I substituting for Se (5-fold site) in CaY2Se4 in P2/m (1 in 16) was studied in r²SCAN, where its energy of substitution equals 1.48 eV.